Relaxed structures from a DFT study of these cases:
- C on O's site with added F near the interface of amorphous HfO2 on amorphous InGaZnO4
- C on O's site near the interface of amorphous HfO2 on amorphous InGaZnO4

They can include metastable forms and reference structures, such as a clean host or a free molecule. Learned potentials proposed many of the starting structures, and made any amorphous part.

A periodic cell (CGa20Hf40In20O159Zn20, charge +4), relaxed in r2SCAN:
260
Lattice="11 0 0 0 11 0 0 0 26.3517" pbc="T T T"
O 7.859 1.192 0.055
O 5.982 8.524 0.117
In 1.668 9.441 0.185
O 5.206 0.148 0.432
Ga 0.775 4.545 0.535
O 3.37 8.327 0.654
O 10.245 5.767 0.791
Zn 5.246 2.088 0.913
In 9.585 2.217 0.868
O 0.043 8.148 1.11
O 4.291 5.089 1.438
O 7.647 9.867 1.531
O 7.21 5.679 1.615
Zn 6.982 7.739 1.631
O 1.669 5.636 1.77
In 4.777 9.695 1.818
O 0.75 10.416 1.844
In 1.905 1.132 1.911
O 0.773 2.958 1.865
In 9.691 9.752 1.885
Zn 7.251 0.741 2.006
O 3.689 2.187 2.136
Ga 8.984 5.63 2.177
O 6.538 2.599 2.343
Zn 2.932 3.965 2.278
Zn 5.893 4.431 2.343
In 3.454 6.843 2.275
Ga 0.492 6.923 2.417
O 9.238 3.793 2.539
O 8.739 7.553 2.498
O 9.229 1.007 2.693
O 5.271 7.863 2.775
O 3.193 10.503 2.963
O 1.835 7.923 3.182
O 5.882 0.013 3.332
Ga 1.487 9.714 3.598
Zn 4.304 1.12 3.666
Zn 8.064 2.676 3.66
In 0.166 3.943 3.677
O 10.419 6 3.655
O 10.401 9.48 3.982
O 1.249 0.689 4.121
O 2.188 4.078 4.099
O 5.585 4.992 4.194
In 9.168 7.784 4.546
In 10.235 0.609 4.695
In 5.756 7.171 4.689
Ga 6.864 10.39 4.724
O 3.641 6.611 4.774
O 7.239 8.643 4.809
O 10.13 2.847 5.112
O 8.296 0.38 5.371
O 3.792 1.925 5.394
O 7.153 2.845 5.363
In 3.704 4.511 5.36
O 1.911 9.316 5.523
Ga 6.729 4.563 5.65
O 7.613 6.191 5.592
In 2.243 0.52 5.998
Ga 2.914 7.794 5.952
Zn 5.491 1.981 6.199
O 5.903 10.925 6.227
O 9.788 7.597 6.538
O 4.725 8.139 6.633
O 0.276 0.451 6.693
Ga 9.813 3.349 6.817
O 5.285 4.826 6.816
Zn 0.432 8.565 6.854
Ga 7.753 0.754 7.122
O 2.614 4.019 7.229
Ga 8.543 6.459 7.266
O 1.831 7.203 7.296
Ga 4.943 9.846 7.372
O 0.444 4.109 7.506
O 8.624 4.61 7.525
O 3.255 10.582 7.627
C 1.592 3.456 7.66
Zn 5.343 6.559 7.718
O 6.473 1.949 7.845
O 9.141 1.985 7.829
O 8.566 10.37 8.051
Zn 1.142 5.92 8.518
O 7.23 7.075 8.452
In 10.393 0.289 8.55
O 0.582 9.366 8.722
O 5.831 10.152 8.911
Zn 1.923 2.166 9.119
In 7.747 3.26 9.053
Ga 2.377 9.886 9.133
In 7.594 9.023 9.249
O 10.428 6.576 9.325
Zn 5.498 1.154 9.389
O 4.517 6.165 9.388
O 3.926 2.577 9.469
Ga 4.284 4.338 9.871
O 3.614 8.753 9.889
O 1.953 0.404 10.035
O 2.237 5.389 10.113
Ga 10.901 8.253 10.103
O 6.205 4.346 10.215
O 7.086 1.79 10.428
O 10.056 0.875 10.469
O 9.094 3.827 10.565
Ga 3.111 7.056 10.609
O 9.275 8.956 10.601
Ga 9.689 5.563 10.707
In 6.353 6.456 10.681
O 1.425 2.644 10.967
O 6.453 8.573 10.981
O 4.873 0.428 11.087
O 1.418 7.925 11.107
Ga 4.875 9.609 11.059
In 8.303 0.503 11.446
In 3.35 1.711 11.478
O 8.27 6.372 11.533
Zn 0.636 0.555 11.586
Ga 1.681 4.329 11.647
O 3.689 3.964 11.777
Zn 6.725 3.175 11.86
O 10.984 5.087 11.937
O 4.512 6.687 11.903
In 9.807 3.147 12.468
In 8.686 8.351 12.605
O 0.241 9.898 12.569
O 4.252 9.309 12.775
Ga 4.441 5.185 12.94
O 7.951 2.054 12.956
Ga 1.082 8.296 13.003
O 8.02 10.357 13.083
O 10.851 1.552 13.201
O 6.167 4.476 13.185
O 2.695 0.95 13.269
O 10.446 7.402 13.378
O 1.445 3.908 13.537
O 2.041 6.653 13.454
Zn 5.566 8.225 13.555
Zn 7.799 5.682 13.728
O 7.234 7.493 13.755
O 9.434 4.531 13.999
Zn 10.376 10.71 14.027
Hf 0.274 5.642 14.136
Zn 3.329 10.262 14.151
Hf 1.525 2.1 14.452
Hf 7.484 0.912 14.714
O 4.226 5.437 14.736
O 1.869 8.83 14.731
O 5.715 2.229 15.109
Hf 2.997 7.099 15.289
O 4.737 8.152 15.342
Hf 5.679 4.2 15.445
O 9.071 10.884 15.428
O 0.751 0.321 15.516
O 8.508 2.341 15.747
O 7.367 5.147 15.653
O 6.124 10.789 15.746
O 2.968 2.609 15.81
O 0.188 2.847 15.861
O 1.67 5.596 15.852
O 10.225 5.993 15.89
O 3.392 10.686 16.037
Hf 9.194 4.265 16.221
Hf 4.542 1.228 16.523
Hf 10.112 1.208 16.604
Hf 1.31 9.711 16.715
Hf 5.84 9.022 16.805
O 7.515 8.023 16.937
O 2.395 7.835 17.134
O 10.802 8.252 17.124
Hf 1.792 3.388 17.422
O 5.401 4.359 17.376
Hf 0.59 6.401 17.45
O 10.88 4.326 17.662
O 10.489 10.601 17.827
O 5.863 1.504 18.021
O 8.307 4.666 17.986
O 5.08 7.416 17.955
Hf 9.044 8.77 18.132
O 3.472 2.311 18.236
Hf 6.753 6.132 18.194
O 9.344 2.02 18.285
O 2.268 10.247 18.331
O 1.034 1.917 18.481
O 5.085 9.956 18.513
O 7.951 10.409 18.549
O 2.104 5.162 18.561
Hf 3.539 8.511 19.005
Hf 5.198 3.243 19.134
O 8.11 7.228 19.229
Hf 9.809 3.837 19.329
O 10.594 6.141 19.334
Hf 9.653 0.457 19.614
Hf 2.536 0.867 19.613
Hf 6.302 0.288 19.713
O 1.675 7.791 19.702
O 5.895 5.308 19.781
O 9.981 8.896 19.989
O 6.836 2.561 20.129
O 4.547 1.33 20.337
Hf 1.384 5.779 20.381
O 0.499 0.193 20.581
O 8.662 4.86 20.609
O 2.97 9.969 20.606
O 9.709 2.222 20.717
O 4.116 3.904 20.749
O 0.436 4.041 20.709
O 4.269 7.646 20.675
O 8.085 0.228 20.893
Hf 9.27 6.806 20.923
Hf 0.804 9.146 21.026
O 2.246 2.027 21.3
O 5.951 9.996 21.423
Hf 4.65 5.774 21.557
Hf 7.432 3.652 21.683
Hf 0.37 2.239 21.832
O 0.176 7.063 21.78
O 7.862 7.922 21.882
O 2.546 5.977 22.02
Hf 4.077 2.381 22.242
Hf 4.15 9.335 22.212
O 6.446 5.3 22.392
Hf 7.854 9.899 22.389
O 2.073 8.72 22.61
O 10.011 9.616 22.569
O 4.004 0.328 22.802
O 6.103 2.498 22.828
O 8.925 5.819 22.911
O 8.672 2.975 23.13
O 5.041 7.473 23.129
O 4.109 4.342 23.179
O 0.609 0.874 23.449
O 0.396 3.444 23.469
Hf 7.194 6.881 23.516
Hf 1.542 6.999 23.466
O 8.481 0.239 23.986
O 7.107 8.904 24.097
O 3.194 2.216 24.239
Hf 9.705 4.445 24.191
Hf 10.354 10.507 24.336
O 6.099 0.404 24.529
Hf 7.261 2.107 24.512
O 3.888 9.438 24.468
O 0.059 6.087 24.598
Hf 4.113 0.412 24.83
O 2.959 6.431 24.87
O 0.582 8.714 24.865
Hf 1.183 2.147 24.984
Hf 4.026 4.388 25.091
O 5.601 5.895 25.165
Hf 4.535 7.681 25.204
O 8.306 6.643 25.282
O 8.183 3.772 25.442
O 5.501 3.022 25.601
Hf 10.081 7.413 25.79
O 9.244 9.383 25.84
Hf 7.228 10.141 25.765
O 10.789 0.886 25.922
O 10.676 3.446 25.856
O 2.23 3.816 25.959
O 2.389 0.48 26.117
Zn 7.099 5.167 26.122

A periodic cell (CGa20Hf40In20O159Zn20, charge +4), relaxed in r2SCAN:
260
Lattice="11 0 0 0 11 0 0 0 26.3517" pbc="T T T"
O 7.816 1.027 0.049
O 6.016 8.414 0.096
In 1.709 9.324 0.176
O 4.412 5.69 0.449
O 5.165 0.075 0.465
Ga 0.895 4.379 0.674
O 3.399 8.277 0.687
In 9.476 2.176 0.762
Zn 5.235 1.999 0.91
O 10.408 5.655 0.867
O 0.167 8.003 1.127
O 7.616 9.734 1.539
O 7.189 5.502 1.603
Zn 6.976 7.587 1.587
In 4.784 9.583 1.823
In 9.691 9.57 1.804
In 1.921 1.011 1.864
O 0.769 10.291 1.855
Zn 7.257 0.604 2.004
O 0.908 2.899 2.034
O 1.81 5.415 1.976
Ga 8.998 5.537 2.119
In 3.606 6.619 2.143
O 3.684 2.126 2.158
O 6.585 2.465 2.338
O 8.75 7.436 2.401
O 9.245 0.839 2.509
O 9.245 3.701 2.493
Zn 6.004 4.273 2.461
Ga 0.611 6.797 2.467
Zn 2.809 3.739 2.741
O 5.322 7.763 2.775
O 3.212 10.433 2.992
O 1.957 7.794 3.22
O 4.423 4.82 3.307
O 5.889 10.911 3.366
Ga 1.538 9.578 3.572
Zn 4.33 1.032 3.656
Zn 8.074 2.662 3.712
In 0.062 3.888 3.735
O 10.43 5.939 3.666
O 10.354 9.3 3.951
O 1.199 0.55 4.123
In 10.152 0.42 4.371
In 9.094 7.571 4.533
O 1.951 3.93 4.605
In 5.789 7.259 4.725
Ga 6.902 10.386 4.765
O 9.934 2.589 4.907
O 7.476 6.012 4.875
O 7.304 8.66 4.939
O 3.763 6.708 4.976
O 6.858 3.086 5.157
O 8.299 0.479 5.329
In 3.721 4.617 5.311
O 3.789 1.858 5.373
O 1.862 9.309 5.572
In 2.224 0.53 5.941
Ga 7.087 4.646 6.03
Zn 5.507 2.047 6.109
Ga 3.033 7.937 6.077
O 5.99 0.003 6.28
O 5.332 5.053 6.627
O 9.736 7.537 6.56
Ga 10.421 2.5 6.656
O 4.815 8.306 6.725
O 0.346 0.864 6.848
Zn 0.428 8.382 6.818
Ga 7.764 0.783 7.125
C 0.534 3.944 7.331
O 0.122 5.124 7.325
Ga 4.971 10 7.44
O 8.224 4.791 7.517
O 2.003 7.339 7.451
O 3.251 10.675 7.617
Zn 5.455 6.691 7.733
O 6.494 2.064 7.785
Ga 8.956 6.476 7.825
O 9.116 2.006 7.854
O 1.691 3.715 7.868
O 8.627 10.401 8.021
Zn 1.55 5.879 8.528
O 7.302 7.187 8.544
O 0.515 9.319 8.635
In 10.419 0.28 8.714
In 7.771 3.307 9.029
O 5.867 10.316 8.974
Ga 2.295 9.996 9.077
Zn 2.115 2.294 9.174
Zn 5.386 1.371 9.291
O 3.965 2.853 9.347
O 4.491 6.338 9.349
O 10.176 6.619 9.34
In 7.608 9.148 9.269
O 1.452 0.525 9.649
Ga 4.313 4.538 9.923
O 3.512 8.9 9.923
Ga 10.853 8.289 10.066
O 6.214 4.539 10.217
O 2.314 5.462 10.243
O 6.877 1.927 10.469
O 4.302 0.495 10.649
O 9.897 1.067 10.556
Ga 3.101 7.198 10.643
O 9.293 9.081 10.624
O 8.934 3.921 10.683
In 6.361 6.627 10.684
Ga 9.597 5.634 10.843
O 6.428 8.73 10.982
Ga 4.85 9.775 10.98
O 1.577 2.679 11.052
O 1.337 7.927 11.077
In 8.144 0.649 11.464
Zn 0.597 0.759 11.537
O 8.235 6.532 11.636
In 3.499 1.967 11.726
Ga 1.69 4.404 11.736
Zn 6.805 3.437 11.844
O 3.772 4.092 11.852
O 10.966 5.125 11.942
O 4.51 6.846 11.897
O 0.334 10.036 12.514
In 9.759 3.211 12.567
In 8.704 8.508 12.642
O 4.434 9.648 12.773
O 7.9 2.176 12.971
Ga 4.5 5.383 12.984
Ga 1.09 8.393 12.986
O 7.801 10.454 13.05
O 10.898 1.659 13.218
O 6.214 4.665 13.22
O 2.792 1.091 13.402
O 2.053 6.747 13.422
O 10.457 7.529 13.399
O 1.443 4.012 13.59
Zn 5.706 8.568 13.603
Zn 7.793 5.869 13.875
O 7.295 7.692 13.865
O 9.419 4.647 14.033
Zn 10.502 10.802 14.018
Hf 0.265 5.758 14.182
Zn 3.365 10.344 14.213
Hf 1.529 2.199 14.532
Hf 7.442 0.959 14.708
O 1.901 8.932 14.697
O 4.231 5.525 14.776
O 5.681 2.278 15.075
Hf 3.021 7.206 15.283
O 4.742 8.287 15.306
O 9.089 10.933 15.312
O 0.769 0.389 15.527
Hf 5.672 4.246 15.458
O 7.348 5.225 15.744
O 8.471 2.381 15.752
O 1.652 5.737 15.817
O 6.126 10.832 15.758
O 2.955 2.704 15.881
O 0.138 2.87 15.893
O 10.209 6.047 15.932
O 3.383 10.766 16.099
Hf 9.216 4.293 16.256
Hf 10.067 1.216 16.585
Hf 4.552 1.294 16.563
Hf 5.868 9.047 16.839
Hf 1.323 9.773 16.752
O 7.535 8.041 16.929
O 2.424 7.906 17.123
O 10.832 8.286 17.129
O 5.377 4.274 17.366
Hf 1.81 3.391 17.53
Hf 0.623 6.45 17.481
O 10.912 4.357 17.666
O 10.513 10.633 17.791
O 5.096 7.406 17.897
O 5.88 1.476 18.047
O 8.326 4.627 18.002
Hf 9.057 8.759 18.138
Hf 6.774 6.117 18.168
O 9.359 2.003 18.294
O 3.49 2.28 18.285
O 2.259 10.274 18.372
O 7.969 10.405 18.529
O 1.041 1.981 18.631
O 2.143 5.181 18.56
O 5.113 9.926 18.555
Hf 3.556 8.503 19.026
Hf 5.235 3.219 19.178
O 8.138 7.198 19.206
Hf 9.854 3.792 19.331
O 10.601 6.138 19.328
Hf 9.686 0.424 19.634
Hf 2.578 0.848 19.694
O 5.866 5.29 19.714
O 1.668 7.774 19.666
Hf 6.327 0.258 19.76
O 10.001 8.975 19.959
O 6.864 2.499 20.163
O 4.577 1.281 20.383
Hf 1.4 5.775 20.392
O 0.528 0.187 20.613
O 8.666 4.789 20.572
O 3.003 9.924 20.615
O 0.457 4.03 20.722
O 4.276 7.596 20.658
O 9.706 2.203 20.756
O 4.161 3.839 20.788
O 8.125 0.167 20.905
Hf 9.275 6.705 20.922
Hf 0.81 9.135 21.033
O 2.281 2.003 21.378
O 5.99 9.934 21.449
Hf 4.688 5.719 21.582
Hf 7.532 3.549 21.723
O 0.181 7.033 21.75
O 7.898 7.834 21.846
Hf 0.391 2.222 21.862
O 2.568 5.938 21.996
Hf 4.184 9.224 22.247
Hf 4.124 2.338 22.314
O 6.525 5.211 22.287
Hf 7.894 9.783 22.376
O 2.088 8.691 22.599
O 10.072 9.557 22.559
O 4.016 0.221 22.829
O 6.16 2.409 22.861
O 8.98 5.682 22.886
O 5.089 7.399 23.096
O 8.708 2.91 23.239
O 4.163 4.288 23.203
Hf 1.55 6.964 23.444
O 0.623 0.814 23.451
O 0.413 3.392 23.516
Hf 7.253 6.736 23.541
O 8.505 0.139 23.995
O 7.267 8.762 24.111
O 3.263 2.12 24.297
Hf 9.725 4.407 24.304
Hf 10.386 10.435 24.342
Hf 7.295 1.973 24.534
O 3.926 9.258 24.516
O 6.103 0.285 24.551
O 0.109 6.017 24.592
O 2.952 6.33 24.726
Hf 4.111 0.232 24.84
O 5.883 5.84 24.858
O 0.598 8.635 24.862
Hf 1.217 2.074 24.992
Hf 4.029 4.346 25.162
O 8.475 6.352 25.289
Hf 4.579 7.419 25.287
O 8.29 3.557 25.617
O 5.602 3.062 25.692
Hf 10.157 7.287 25.821
Hf 7.246 10.004 25.769
O 10.785 0.83 25.915
O 10.781 3.37 25.93
O 9.294 9.268 25.899
O 2.296 3.685 26.025
O 2.374 0.379 26.115
Zn 6.967 4.889 26.124

A periodic cell (CGa20Hf40In20O159Zn20), relaxed in r2SCAN:
260
Lattice="11 0 0 0 11 0 0 0 26.3517" pbc="T T T"
O 7.884 1.178 0.09
O 6.08 8.48 0.145
In 1.719 9.383 0.286
O 4.378 5.797 0.437
O 5.197 0.131 0.471
Ga 0.863 4.42 0.702
O 3.463 8.361 0.672
Zn 5.259 2.084 0.856
In 9.608 2.206 0.911
O 10.405 5.698 0.896
O 0.176 8.066 1.159
O 7.736 9.876 1.513
Zn 7 7.605 1.635
O 7.196 5.515 1.686
In 4.832 9.65 1.864
In 1.918 1.099 1.95
O 3.63 2.274 2.02
O 0.729 2.901 1.967
O 1.842 5.421 2.023
In 9.743 9.625 1.959
O 0.793 10.351 1.972
Zn 7.344 0.691 2.08
Ga 9.01 5.63 2.239
In 3.68 6.677 2.213
O 8.796 7.546 2.377
O 6.379 2.38 2.465
Ga 0.697 6.875 2.493
O 9.21 3.779 2.58
O 9.271 1.019 2.748
Zn 2.97 3.877 2.783
O 5.379 7.833 2.829
Zn 6.266 4.256 2.883
O 3.296 10.607 2.954
O 2.064 7.946 3.061
Zn 4.686 1.329 3.438
O 4.538 4.93 3.374
O 5.974 10.859 3.372
O 10.517 6.03 3.669
Ga 1.763 9.727 3.689
In 0.073 3.943 3.758
Zn 8.331 2.516 3.906
O 1.29 0.744 4.149
O 10.212 9.451 4.062
O 7.71 6.063 4.531
O 1.994 3.823 4.571
In 9.126 7.685 4.593
In 10.29 0.485 4.747
In 5.771 7.244 4.798
O 3.625 6.748 4.929
Ga 6.889 10.399 4.867
O 4.15 2.378 5.031
O 6.942 3.346 4.973
O 10.04 2.775 5.139
O 7.29 8.673 5.085
O 8.24 0.627 5.36
In 3.804 4.718 5.46
O 1.782 9.207 5.492
In 2.262 1.872 5.691
Ga 7.348 4.876 5.875
Zn 5.702 2.192 6.023
Ga 2.96 7.942 6.123
O 5.886 0.124 6.248
O 5.676 5.588 6.276
O 9.902 7.556 6.561
O 4.762 8.405 6.617
O 0.122 0.427 6.838
Zn 0.478 8.659 6.875
Ga 10.534 3.049 6.964
Ga 7.775 0.913 7.182
C 0.885 1.678 7.281
O 0.036 4.793 7.351
O 8.333 4.867 7.424
Ga 4.842 10.1 7.393
O 3.273 4.339 7.459
O 1.931 7.354 7.533
Ga 9.733 6.09 7.626
O 6.465 2.169 7.744
Zn 5.474 6.907 7.727
O 3.136 10.594 7.67
O 9.123 2.143 7.89
Zn 1.752 5.475 8.006
O 8.493 10.481 8.087
O 7.128 7.166 8.688
In 10.277 0.352 8.765
O 0.496 9.455 8.778
O 5.79 10.321 8.937
Zn 1.919 1.851 9.001
In 7.714 3.433 8.957
Ga 2.365 9.853 9.144
Ga 4.103 4.365 9.214
O 4.434 6.289 9.198
In 7.513 9.081 9.252
Zn 5.424 1.252 9.391
O 10.191 6.609 9.374
O 3.824 2.486 9.454
O 6 4.366 9.993
O 2.334 5.239 10.035
O 3.611 8.765 9.978
Ga 10.851 8.256 10.073
O 2.051 0.226 10.308
O 7.052 1.889 10.306
In 6.247 6.485 10.545
Ga 3.084 6.999 10.466
O 8.927 3.901 10.612
O 9.233 8.994 10.601
O 9.907 0.937 10.679
Ga 9.593 5.603 10.82
O 1.324 2.549 10.88
O 1.35 7.811 11.048
O 6.434 8.682 11.086
Ga 4.822 9.671 11.129
O 4.997 0.495 11.259
In 8.023 0.509 11.436
In 3.325 1.691 11.488
Ga 1.666 4.218 11.546
Zn 0.61 0.53 11.646
O 8.122 6.358 11.608
Zn 6.637 3.251 11.712
O 4.46 6.623 11.815
O 10.988 5.048 11.872
O 3.494 3.79 12.029
In 9.757 3.05 12.398
In 8.565 8.356 12.556
O 0.204 9.85 12.593
O 4.187 9.275 12.827
O 7.815 2.066 12.929
Ga 4.375 5.125 12.856
Ga 1.024 8.237 12.947
O 6.119 4.459 13.125
O 7.986 10.382 13.115
O 2.612 0.918 13.292
O 10.759 1.503 13.287
O 10.368 7.341 13.273
O 1.987 6.633 13.442
Zn 5.529 8.187 13.54
O 1.262 3.838 13.551
Zn 7.742 5.677 13.649
O 9.389 4.483 13.939
O 7.211 7.52 13.85
Zn 10.257 10.648 14.004
Hf 0.233 5.596 14.071
Zn 3.241 10.247 14.158
Hf 1.455 2.068 14.459
Hf 7.414 0.916 14.689
O 4.214 5.458 14.68
O 1.812 8.796 14.737
O 5.654 2.221 15.116
Hf 2.957 7.083 15.26
Hf 5.634 4.203 15.399
O 4.697 8.139 15.357
O 8.977 10.841 15.443
O 0.679 0.271 15.534
O 7.34 5.117 15.601
O 8.456 2.316 15.734
O 2.906 2.574 15.84
O 1.65 5.578 15.83
O 10.202 5.964 15.844
O 6.069 10.791 15.753
O 0.139 2.776 15.928
O 3.343 10.673 16.056
Hf 9.165 4.243 16.17
Hf 4.505 1.217 16.544
Hf 10.034 1.148 16.588
Hf 1.3 9.697 16.724
Hf 5.812 9.007 16.792
O 7.499 8.033 16.943
O 2.372 7.816 17.134
O 10.769 8.235 17.119
O 5.384 4.319 17.344
Hf 0.565 6.38 17.408
Hf 1.76 3.353 17.451
O 10.864 4.33 17.639
O 10.477 10.59 17.848
O 8.295 4.645 17.942
O 5.849 1.484 18.039
O 5.071 7.408 17.955
Hf 9.03 8.764 18.147
Hf 6.736 6.114 18.178
O 9.334 1.994 18.297
O 3.463 2.283 18.262
O 2.243 10.263 18.353
O 2.093 5.142 18.545
O 5.086 9.944 18.519
O 1.022 1.976 18.633
O 7.952 10.412 18.576
Hf 3.534 8.511 19.022
Hf 5.201 3.227 19.148
O 8.105 7.203 19.216
Hf 9.818 3.809 19.303
O 10.589 6.14 19.308
Hf 9.662 0.448 19.645
Hf 6.306 0.273 19.745
Hf 2.546 0.856 19.681
O 5.843 5.303 19.729
O 1.671 7.795 19.706
O 9.975 8.914 19.991
O 6.839 2.531 20.149
O 4.553 1.3 20.373
Hf 1.385 5.785 20.36
O 8.639 4.821 20.544
O 0.504 0.187 20.615
O 2.993 9.952 20.619
O 0.42 4.056 20.721
O 4.264 7.625 20.668
O 9.694 2.23 20.751
O 4.155 3.853 20.791
O 8.104 0.208 20.93
Hf 9.268 6.746 20.913
Hf 0.798 9.142 21.041
O 2.262 2.017 21.38
O 5.982 9.959 21.445
Hf 4.676 5.749 21.596
Hf 7.52 3.582 21.715
O 0.171 7.055 21.752
Hf 0.374 2.27 21.874
O 7.909 7.886 21.865
O 2.549 5.957 21.981
Hf 4.118 2.364 22.32
O 6.52 5.247 22.298
Hf 4.19 9.257 22.253
Hf 7.896 9.831 22.409
O 2.08 8.726 22.611
O 10.066 9.594 22.589
O 4.034 0.266 22.841
O 6.159 2.462 22.863
O 8.969 5.719 22.864
O 5.097 7.427 23.081
O 8.727 2.943 23.216
O 4.152 4.329 23.212
Hf 1.547 6.995 23.446
O 0.61 0.867 23.471
O 0.422 3.444 23.514
Hf 7.249 6.787 23.553
O 8.517 0.178 24.036
O 7.214 8.831 24.122
O 3.254 2.154 24.308
Hf 9.709 4.474 24.307
Hf 10.407 10.456 24.384
O 3.983 9.311 24.494
O 6.123 0.391 24.591
Hf 7.324 2.07 24.561
O 0.106 6.075 24.604
O 2.981 6.404 24.697
Hf 4.124 0.277 24.869
O 5.894 5.913 24.89
O 0.638 8.684 24.912
Hf 1.213 2.116 25.009
Hf 4.008 4.437 25.174
O 8.485 6.448 25.268
Hf 4.603 7.496 25.33
O 8.236 3.708 25.544
O 5.599 3.163 25.674
Hf 7.293 10.093 25.797
O 10.74 3.407 25.912
Hf 10.164 7.346 25.861
O 9.304 9.297 25.861
O 10.816 0.847 25.955
O 2.254 3.783 25.993
O 2.389 0.415 26.133
Zn 6.91 4.95 26.221
